Computed values

- BiSbTe3 (R3m), ultrathin sheet, 3L: vdW-DF computed smallest direct gap 0.441 eV
- HfSi8Ti2Zr (Cm), point defect Ta_Ti, 1 out of 4: GGA-PBE substitution energy 0.9 eV
- BaTiO3 (Cmm2), neutral Ti vacancy, under +2.4% of biaxial strain in the (110) plane, 30-atom cell: HSE computed widest gap near the Fermi level 2.174 eV, computed gap between filled and empty levels 0.795 eV, net spin moment of the cell 4 μB, largest spin moment on one atom 0.586 μB; vs lab value: undoped BaTiO3 (perovskite, P4mm): band gap 3.3 eV (approximate)
- GePdY (F-43m), (110) slab, d_slab = 4.5 Å: GGA-PBE work function 3.1 eV
- Co (cobalt metal) (Fd-3m), (001) slab, d_slab = 4.3 Å: GGA-PBE net moment 1.8 μB/atom
- HfZrS4 (P2/m), sheet, 2 layers: HSE06@PBE electron affinity 4.9 eV
- CN2Nb2V (I4/mmm), neutral point defect Va_C, supercell size: 30 atoms: r²SCAN+rVV10 density of states within about 0.4 eV of the Fermi level 0.389 states/eV per atom
- Nb (Im-3m), neutral N interstitial, 32-atom cell: GGA-PBEsol density of states within about 0.4 eV of the Fermi level 1.168 states/eV per atom
- BeZnO2 (I-42d): GGA-PBE energy of formation -2.1 eV/atom
- C8Si7Sn (Pm): r²SCAN computed widest gap near the Fermi level 1.893 eV, computed gap between filled and empty levels 1.893 eV
- Ge2SiSn (Cm): GGA-PBEsol bulk modulus 58 GPa
- Pb2SSe (P4mm), (110) surface, 12.3 Å film: GGA-PBEsol ionization energy 4.4 eV